We ran r2SCAN on an orthorhombic TaPd12In3(110) slab (Cmmm) and found that its work function is 4.34 eV.